Computed values

trigonal In3P2As (P3m1), Ru substituting for In (next to 1 As and 3 P), substitution level 1/12 / PBE / cell length a: 4.240 angstrom / unit-cell edge length c: 10.30 angstrom / mean dopant–neighbour distance over the 4 closest atoms: 2.314 angstrom / change in cell volume per atom: -2.882 %